Calculated properties

ωB97X-D3(BJ) gives the gas-phase abstraction reaction of AlCl3 with SiCl3 to give AlCl2 and SiCl4 an entropy of the doublet transition state relative to the separated reactants at 298 K and 1 bar of -168.6 J/(mol K) and a ZPE contribution to ΔH‡ relative to the separated reactants on the doublet surface of 2.2 kJ/mol. DD-PBE0 predicts that the O-site N dopant in amorphous InGaZnO (In/Ga/Zn = 1/1/4) (O site, original bond lengths 1.82 Å (Ga), 1.90 Å (Zn), 1.94 Å (Zn)) (remark: a learned potential made the glass; not checked against measurements, and a related check on crystals missed; one site in one model) has a (+1/-1) defect level below the bottom of the conduction band of 1.08 eV and a (+1/-1) defect level above the top of the valence band of 2.21 eV. transition-state theory on r2SCAN+rVV10 gives HfCl4 adsorbed on a full inhibitor layer of acetylacetone (enol) (bound by Hacac → C5H7O2* + ½ H2; 2.7 per nm²), less one molecule per cell, on bare W(110) (1.48 nm² cell, gas at 10 Pa) (remark: not checked against measurements; with estimated vibrations) a log10 of the equilibrium fractional coverage by the intact molecule at 250 °C, ignoring reactions of 0.0. CCSD(T)//PBE0-D3(BJ) predicts that the gas-phase reaction GaH2(NiPr2) → GaH2(NHiPr) + propene (remark: not checked against measurements) has a ΔH‡ (298 K), one step of 293.3 kJ/mol.